Formula & Functional & Remark & Result \\
\hline
reaction Ta((CH3)3CN)(N(CH3)2)3* + H* → Ta((CH3)3CN)(N(CH3)2)2* + HN(CH3)2* on Si-terminated TaSi2(10-12) & rev-vdW-DF2 & the saddle is only one stage's, and another may be higher; DFT didn't follow the whole path & Ta-N distance in the transition state (breaking bond) 2.16 Å; N-H distance in the transition state (forming bond) 1.69 Å; magnitude of the transition state's imaginary frequency (rigid slab) 951 cm-1; net Bader charge on the adsorbate in the transition state -0.41 e; zero-point correction to the forward barrier -0.10 eV \\
Ta((CH$_3$)$_3$CNH)(NH$_2$)* → Ta(NH$_2$)* + (CH$_3$)$_3$CNH* on the N-terminated ε-TaN(10$\bar{1}$1) surface & rev-vdW-DF2 & - & Ta-N distance in the transition state (breaking bond) 3.24 Å; magnitude of the transition state's imaginary frequency (rigid slab) 76 cm-1; net Bader charge on the adsorbate in the transition state -0.40 e; zero-point correction to the forward barrier -0.02 eV \\